When phenol adsorbed on methylated a-SiO2 slab modeling SiOCH, bearing 2.8 Si-CH3 groups and 1.4 OH groups per nm² (A = 1.45 nm², P = 10 Pa) is calculated with transition-state theory on ωB97M-V//r2SCAN+rVV10 (remark: not checked against measurements; one patch of a glass that a learned potential made; the slab may have a lower form), the log10(θ) at adsorption-desorption equilibrium for the intact molecule, 250 °C, reactions ignored is -5.6.